{"formula": "rhombohedral In4AlAs2Sb3", "sg": "R3m, no. 160", "case": "(11-20) facet, slab thickness = 6.8 Å", "xc": "r2SCAN", "electron affinity [eV]": 4.47}
{"formula": "trigonal TaSi3C4", "sg": "P3m1, no. 156", "case": "neutral vacant C site (Va_{C}) (site 2 of 4), 32 atoms per supercell", "xc": "PBE", "density of states within about 0.4 eV of the Fermi level [states/eV per atom]": 0.303}
{"formula": "monoclinic InGa4Sb5", "sg": "Cm, no. 8", "case": "neutral vacant Ga site (Va_{Ga}) (site 4 of 4), 30-atom supercell, referenced to the pure elements", "xc": "MACE-MPA-0+D3(BJ) (machine-learned potential)", "formation energy [eV]": 1.14}
{"formula": "trigonal InGaAl2P4", "sg": "P3m1, no. 156", "case": "(11-20) facet, slab thickness = 3.9 Å", "xc": "PBEsol", "ionization potential [eV]": 5.85}
{"formula": "rhombohedral ZnBi2Se4", "sg": "R-3m, no. 166", "xc": "PBE+D3(BJ)", "calculated smallest direct gap [eV]": 0.218}
{"formula": "trigonal Tl3Al3P3SbAs2", "sg": "P31m, no. 157", "xc": "PBE", "remark": "doubtful: it includes the strain energy of another functional's geometry", "formation energy [eV/atom]": -0.10}
{"formula": "monoclinic K2MgMnF6", "sg": "C2/m, no. 12", "case": "(110) facet, slab thickness = 6.2 Å", "xc": "LDA", "ionization potential [eV]": 4.22}
{"formula": "Mg2LaTaO6", "sg": "R-3", "xc": "PBEsol", "remark": "without LO-TO splitting", "highest zone-center phonon [cm-1]": 763}
{"formula": "CuAg3SO", "sg": "R3m", "xc": "PBE", "density [g/cm³]": 5.851, "mean distance to the nearest neighbour [Å]": 2.021, "lattice constant a [Å]": 7.441, "lattice constant c [Å]": 7.728, "mean distance from Ag to its 2 nearest neighbours [Å]": 2.232, "mean distance from Cu to its 2 nearest neighbours [Å]": 1.970}
{"formula": "ZrS2", "sg": "P21/c", "xc": "PET-MAD-S 1.6+D3(BJ) (machine-learned potential)", "volume [Å³/atom]": 20.5}
{"formula": "monoclinic SnSSe", "sg": "C2/m, no. 12", "case": "atomically thin sheet, 2 ML", "xc": "PBE+D3(BJ)", "electron affinity [eV]": 5.25}
{"formula": "orthorhombic SnSiO4", "sg": "Cmmm, no. 65", "case": "(010) facet, slab thickness = 6.4 Å", "xc": "LDA", "surface energy [J/m2]": 1.30}
{"formula": "tetragonal VAuZn2", "sg": "P4/mmm, no. 123", "case": "(110) facet, slab thickness = 3.9 Å", "xc": "PBEsol", "mean distance to the nearest neighbour [Å]": 2.566, "distance between the film's outermost nuclei [Å]": 2.540, "shortest distance between two atoms [Å]": 2.384}
{"formula": "baddeleyite-type HfO2", "case": "(010) facet, slab thickness = 7.8 Å", "experiment": "HfO2 (phase not stated): electron affinity = 2.5 eV", "xc": "RPBE", "electron affinity [eV]": 1.81}
{"formula": "orthorhombic WPtNi", "sg": "Imm2, no. 44", "case": "(010) facet, slab thickness = 9.4 Å", "xc": "PBEsol", "mean distance to the nearest neighbour [Å]": 2.583, "distance between the film's outermost nuclei [Å]": 7.509, "shortest distance between two atoms [Å]": 2.559}
{"formula": "WTiO4", "sg": "I-4m2", "case": "(100) surface, 7.7 Å film", "xc": "LDA", "calculated band gap [eV]": 0.00}